DFT results

S substituting for Sc at the Σ11 (113)[1-10] symmetric tilt grain boundary in L12 Al3Sc (one solute atom per 1.11 nm²) was studied in DFT (PBEsol) (remark: not checked against measurements; the solute relaxes over 1 Å off that site), where its segregation energy at the most stable site, relative to a substitutional site in bulk Al3Sc (negative = favorable segregation) equals -1.41 eV.